When gaseous WClBr2⁺ (triplet, cation of: dibromochlorotungsten) is calculated with ωB97X-D3(BJ) (remark: a ground state's spin is unsure), the zero point energy (ZPE) is 0.079 eV. When gaseous Cr(CO)4⁻ (doublet, anion of: tetracarbonylchromium) is calculated with ωB97X-D3(BJ), the zero point energy (ZPE) is 0.887 eV. When gaseous GaMe(OEt)⁺ (singlet, cation of: ethoxo(methyl)gallium) is calculated with ωB97X-D3(BJ), the zero point energy (ZPE) is 2.912 eV. We ran ωB97X-D3(BJ) on gaseous CH2=CHCN⁺ (doublet, cation of: acrylonitrile) and found that its zero point energy (ZPE) is 1.343 eV, its lowest harmonic wavenumber ν̃_min is 214 cm⁻¹ and its maximum harmonic vibrational wavenumber is 3277 cm⁻¹. We ran ωB97X-D3(BJ) on gaseous Mn(allyl)2⁻ (quintet, anion of: bis(allyl)manganese) (remark: a ground state's spin is unsure) and found that its zero point energy (ZPE) is 3.675 eV. We ran ωB97X-D3(BJ) on gaseous HfH2Cl⁻ (singlet, anion of: chlorodihydridohafnium) and found that its zero point energy (ZPE) is 0.228 eV. When gaseous Mo(C4H6)(CO)3⁺ (doublet, cation of: (butadiene)tricarbonylmolybdenum) is calculated with ωB97X-D3(BJ), the zero point energy (ZPE) is 3.068 eV. When gaseous SiF2(NMe2)⁻ (singlet, anion of: (dimethylamido)difluorosilicon) is calculated with ωB97X-D3(BJ), the zero point energy (ZPE) is 2.358 eV. We ran ωB97X-D3(BJ) on gaseous Al(CH2Ph)Cl2 (name: (benzyl)dichloroaluminium) and found that its zero point energy (ZPE) is 3.341 eV. When gaseous IrO2⁺ (singlet, cation of: iridium dioxide) is calculated with ωB97X-D3(BJ), the zero point energy (ZPE) is 0.146 eV. We ran ωB97X-D3(BJ) on gaseous TaO(OH)2⁺ (singlet, cation of: dihydroxooxotantalum) and found that its zero point energy (ZPE) is 0.817 eV, its lowest harmonic wavenumber ν̃_min is 182 cm⁻¹ and its maximum harmonic vibrational wavenumber is 3866 cm⁻¹. When gaseous C2F3I (name: trifluoroiodoethylene) is calculated with ωB97X-D3(BJ), the zero point energy (ZPE) is 0.530 eV, the lowest harmonic wavenumber ν̃_min is 148 cm⁻¹ and the maximum harmonic vibrational wavenumber is 1854 cm⁻¹.